Calculated properties

| formula | symmetry | system | theory | remark | result |
|---|---|---|---|---|---|
| bare Ru(0001) | - | reaction Hf(NEtMe)4 → C12H31HfN4* + H* (by C-H scission; Hf(NEtMe)4 = tetrakis(ethylmethylamido)hafnium) at a full inhibitor layer of 3-hexyne (bound by hexyne → C6H9* + ½ H2; 3.2 per nm²), less one molecule per cell,, 1.57 nm² cell | optB88-vdW//r²SCAN+rVV10 | not checked against measurements; a product has no bond to the surface, and might desorb | final-state energy with products adsorbed, relative to reactants at infinite separation -0.30 eV |
| reaction WH2Cp2* → WH2(cyclo[CCHCHCHCH])(Cp)* + H* on W(110) | - | - | r²SCAN+rVV10//rev-vdW-DF2 | the same calculation in rev-vdW-DF2 missed its lab check; it probably has a faster way to split | E_a from the adsorbed reactant 0.83 eV; transition-state energy referenced to the vapour-phase reactant -4.70 eV |
| polar orthorhombic (Pca21) ZrO2 with Y on 6.25% of the cation sites and compensating vacancies on 1.56% of the O sites | - | Zr30Y2O63 SQS (one configuration), (001) film, in-plane strain -1% biaxial, single domain, long axis labelled 1, polarization axis labelled 3 with its sense taken from the fluorite parent | PBEsol | not checked against measurements | effective d33 of a film clamped by its substrate, along the film normal -2.98 pm/V |
| amorphous InGaZnO_x (In/Ga/Zn molar ratio 1/1/2) | - | O atom (bonded to 1 In, 1 Ga and 2 Zn; 3.24 Å from the defect) at an O vacancy holding one H (charge +1; as H on metal; the missing O was bonded to 1 Ga and 2 Zn; nearest metals Ga at 1.8 Å, Zn at 2.0 Å, Zn at 2.5 Å, Zn at 3.5 Å and Zn at 3.7 Å) | HSE06 on r²SCAN geometries | such values missed their lab check; a learned potential made the glass | ¹⁷O quadrupole coupling constant (C_Q) 3.86 MHz |
| K/1T-PtSe2 monolayer with one upper-face Se monovacancy (one K atom, no substrate) | - | relaxed adsorption geometry, approach from above, periodic sheet of 47 atoms | HSE06+rVV10 on r²SCAN+rVV10 geometries | - | E_HOMO − E_vac (atom side) -4.73 eV; energy of the lowest unoccupied state referenced to the atom-side vacuum level -3.93 eV |
| AlN | - | (C_N–V_N) defect complex, q = 0 | r2SCAN | - | mean QTAIM charge q(N) of 2 atoms 3.4 Å from the centre of the defect -2.40 e; QTAIM charge of a single N atom 3.7 Å away from the defect centre -2.40 e; QTAIM charge of a single Al atom 4.4 Å away from the defect centre 2.40 e; mean QTAIM charge q(N) of 2 atoms 4.4 Å from the centre of the defect -2.40 e |
| am-InGaZnO4 | - | O atom (bonded to 3 Ga; 2.99 Å from the defect) at an O vacancy holding two H (charge +2; as one H on metal and a hydroxyl; the missing O was bonded to 1 In, 1 Ga and 1 Zn; nearest metals Ga at 1.8 Å, In at 2.4 Å, Zn at 2.5 Å, Zn at 3.0 Å and Ga at 3.6 Å) | r2SCAN | not checked against measurements; a learned potential made the glass; without the cell's charged background, about 0.2 eV higher per unit of positive charge; with the core hole its sign may differ | O 1s binding energy shift without final-state effects, relative to the O average in the defect-free film 0.77 eV; ΔE_B(O 1s, initial state) with respect to the same site in the defect-free cell 0.03 eV |
| the aqueous cleavage of the Si-N bond of Si(NH2)3-N(CH3)SiH3 (a cluster model of SiCN) by water | - | 3 further explicit waters, in pure water, associative path | PBE0-D3(BJ)/SMD//B3LYP-D4 | this method missed its lab check; the change with temperature is unreliable; probably overstates the barrier, as another protonated group would leave first; ωB97M-V's Si-N barriers are far below those from measured etch rates | decadic logarithm of the Eyring–Polanyi rate per bond in s⁻¹ at 80 °C in neat water -1.2; decadic logarithm of the Eyring–Polanyi rate per bond in s⁻¹ at 160 °C in neat water 0.7 |
| Ta2AlC | P63/mmc | H trapped at a vacancy of Al | PBEsol on rescaled r²SCAN geometries | not checked against measurements | base-10 logarithm of the number of vacancies per host atom needed to bind half of the hydrogen atoms at 100 °C -15.6; base-10 logarithm of the number of vacancies per host atom needed to bind half of the hydrogen atoms at 400 °C -8.7; base-10 logarithm of the number of vacancies per host atom needed to bind half of the hydrogen atoms at 800 °C -5.5 |
| alpha-quartz SiO2 | P3221 | Al on Si's site next to C on O's site, charge +1, C1 symmetry, local vibrational mode: the only one, mainly a stretch of O-C | HSE06 at r²SCAN's lattice | its lab check passed, but had no case like this | harmonic vibrational frequency 1520 cm-1 |
| Ta at the bcc Mo Σ5 (210)[001] symmetric tilt GB | - | 1 solute atom per 0.89 nm² | r2SCAN | this method missed its lab check | ΔE_seg for the most stable segregation site, bulk Mo substitutional reference (negative = attractive) -0.13 eV |
| Mg-substituted Pbca ZrO2 (antipolar orthorhombic), Mg/(all cations) = 3.12%, compensating O vacancy site fraction = 1.56% | - | coherent with the (001) plane of the polar phase at +2% biaxial strain, in its own most stable orientation, one SQS supercell (Zr31MgO63) | LDA | not checked against measurements | pseudocubic lattice parameter, shortest axis 4.907 angstrom; length of the middle pseudocubic axis 5.115 angstrom; longest pseudocubic lattice constant 5.307 angstrom |
| SiCl2I2* on tetragonal MoSi2(110) (Mo/Si termination) | - | - | detailed balance with unit sticking on optB88-vdW//rev-vdW-DF2 | the same calculation in rev-vdW-DF2 missed its lab check on binding energies | log10 k_des(200 °C) in s⁻¹ -11.7; log10 k_des(300 °C) in s⁻¹ -6.7; log10 k_des(400 °C) in s⁻¹ -3.2 |
| gas-phase dissociative electron attachment e⁻ + Hf(MeCp)2Me(OMe) → Hf(MeCp)Me(OMe)⁻ + MeCp | - | - | ωB97M-V//ωB97X-D3(BJ) | not checked against measurements | reaction threshold energy from thermochemistry at 0 K 4.03 eV |
| α-AlF3 (01-12) surface with one additional AlF3 unit on it | - | ligand transfer F* + SiCl(CH3)3 → Cl* + SiF(CH3)3, which hands Cl to the added Al atom (originally bonded to 5 F), surface area of 1.92 nm² per cell | HSE06-D3(BJ)//r²SCAN+rVV10 | not checked against measurements | E_ads before reaction (negative = bound) -1.09 eV; energy of reaction between the separated reactants and the separated products -0.08 eV; reaction energy before product desorption, relative to the separated reactants -0.68 eV; product desorption energy 0.61 eV |
| hexagonal TaSi2 | P6_222 | Si_Ta-V_Ta pair | RPBE | the same calculation in r2SCAN missed its lab check on diffusion in compounds; a lower path may exist | migration barrier perpendicular to the c axis 4.58 eV; activation energy for diffusion in the basal plane (formation + migration), stoichiometric crystal at 300 °C 9.10 eV; migration energy in the basal plane, referenced to the lowest-energy metastable state on the migration path 4.35 eV; migration energy along the c axis 4.20 eV; activation enthalpy for diffusion parallel to c, ΔH_f + ΔH_m, at stoichiometry and 300 °C 8.72 eV |